According to r2SCAN meta-GGA, La3Rh2(CN)2N in I4/mmm has a C 2p orbital occupancy per atom of 2.7, a C 2p-band center vs. EF (occupied states) of -6.00 eV, a N 2p orbital occupancy per atom of 3.8 and a N 2p-band center vs. EF (occupied states) of -4.02 eV.
At the r2SCAN meta-GGA level, Ba3Mg7Pt4 in C2/m shows a Ba 5p orbital occupancy per atom of 6.0, a Ba 5p-band center vs. EF (occupied states) of -13.69 eV, a Pt 5d orbital occupancy per atom of 9.5 and a Pt 5d-band center vs. EF (occupied states) of -3.07 eV.
According to r2SCAN meta-GGA, La2ScPd3Al4 in P-4m2 has a Pd 4d orbital occupancy per atom of 9.3, a Pd 4d-band center vs. EF (occupied states) of -3.50 eV, an Al 3p orbital occupancy per atom of 2.2 and an Al 3p-band center vs. EF (occupied states) of -2.25 eV.
According to r2SCAN meta-GGA, FePd3Pt2 in P21/m has a Fe 3d orbital occupancy per atom of 6.4, a Fe 3d-band center vs. EF (occupied states) of -3.79 eV, a Pd 4d orbital occupancy per atom of 9.3, a Pd 4d-band center vs. EF (occupied states) of -2.79 eV, a Pt 5d orbital occupancy per atom of 9.0 and a Pt 5d-band center vs. EF (occupied states) of -3.29 eV.
According to r2SCAN meta-GGA, ScPd4Ga3 in R-3m has a Ga 4p orbital occupancy per atom of 2.2 and a Ga 4p-band center vs. EF (occupied states) of -3.81 eV.
At the r2SCAN meta-GGA level, Pt14CuGa in Amm2 shows a Ga 4p orbital occupancy per atom of 2.3 and a Ga 4p-band center vs. EF (occupied states) of -4.90 eV.
According to r2SCAN+rVV10, RbGeSbBr6 in P312 has a Rb 4p orbital occupancy per atom of 6.0, a centroid of the occupied Rb 4p PDOS (E_VBM = 0) of -9.71 eV, a Ge 4s orbital occupancy per atom of 2.0, a centroid of the occupied Ge 4s PDOS (E_VBM = 0) of -5.74 eV, a Ge 4p orbital occupancy per atom of 1.6 and a Sb 5s orbital occupancy per atom of 2.0.
According to r2SCAN meta-GGA, Ti3NbGa2N2 in P3m1 has a Ga 4p orbital occupancy per atom of 2.2, a Ga 4p-band center vs. EF (occupied states) of -3.15 eV, a N 2p orbital occupancy per atom of 4.1 and a N 2p-band center vs. EF (occupied states) of -5.92 eV.
According to r2SCAN meta-GGA, BaF in I-43m has a Ba 5p orbital occupancy per atom of 6.0, a Ba 5p-band center vs. EF (occupied states) of -14.88 eV, a F 2p orbital occupancy per atom of 5.7 and a F 2p-band center vs. EF (occupied states) of -7.32 eV.
At the r2SCAN meta-GGA level, ScHfZr2P4 in P2/m shows a Sc 3d orbital occupancy per atom of 1.9, a Sc 3d-band center vs. EF (occupied states) of -3.36 eV, a Hf 5d orbital occupancy per atom of 3.1, a Zr 4d orbital occupancy per atom of 3.1, a Zr 4d-band center vs. EF (occupied states) of -3.58 eV and a P 3p orbital occupancy per atom of 3.9.
According to r2SCAN meta-GGA, Y2ZrInC in P4/mmm has an Y 4d orbital occupancy per atom of 2.0, an Y 4d-band center vs. EF (occupied states) of -2.24 eV, a Zr 4d orbital occupancy per atom of 2.8, a Zr 4d-band center vs. EF (occupied states) of -2.00 eV, an In 5s orbital occupancy per atom of 1.2 and an In 5s-band center vs. EF (occupied states) of -5.81 eV.
At the r2SCAN meta-GGA level, Hf5Ga6 in Cmmm shows a Hf 5d orbital occupancy per atom of 3.0, a Hf 5d-band center vs. EF (occupied states) of -1.90 eV, a Ga 4s orbital occupancy per atom of 1.0, a Ga 4s-band center vs. EF (occupied states) of -7.24 eV, a Ga 4p orbital occupancy per atom of 2.4 and a Ga 4p-band center vs. EF (occupied states) of -3.12 eV.